r²SCAN+rVV10 gives KNaSb2Se4 in #1 a volume per atom of 30.3 Å3/atom.